Calculated properties

| compound | symmetry | method | compression modulus [GPa] |
|---|---|---|---|
| YScZn4 | C2/m | DFT (PBEsol) | 76 |